First-principles data

Within HSE06, carbon on the oxygen site near the interface of a-HfO2 on a-InGaZnO4 (at a depth of 0.9 Å in amorphous InGaZnO4 from interface 1) (remark: one site in one model; one charge is only metastable; the glass itself may hold the carrier; includes a wider rearrangement of the stack; this method missed its lab check) is found to have an ε(+4/+2) − E_VBM, a-InGaZnO4 of 3.39 eV and an ε(+1/0) − E_VBM, a-InGaZnO4 of 3.03 eV.
Within HSE06, a C vacancy near the interface of Al2O3 on 4H-SiC(0001) (5.9 Å into the 4H-SiC from interface 2, the C face, (000-1), of 4H-SiC against Al2O3, at a site bonded to 4 Si) (remark: one site in one model; a metastable level; this method missed its lab check) is found to have a position of the 0/-1 charge transition level relative to the valence-band maximum of 4H-SiC of 2.85 eV, a 0/-1 charge-transition level with respect to the 4H-SiC CBM, positive below it of 0.28 eV, an ε(0/-1) − E_VBM, a-Al2O3 of 5.42 eV, an E_CBM(a-Al2O3) − ε(0/-1) of 0.02 eV, a position of the -1/-2 charge transition level relative to the valence-band maximum of 4H-SiC of 2.78 eV and a -1/-2 charge-transition level with respect to the 4H-SiC CBM, positive below it of 0.35 eV.